## ordered Hf$_{0.5}$Zr$_{0.5}$O$_{2}$ (space group C2/m), ordered, space group C2/m, 75% unlike pairs
TPSS results
remark: doubtful: it includes the strain energy of another functional's geometry
energy relative to the C2/m order with 25% unlike pairs: -1.191 meV/atom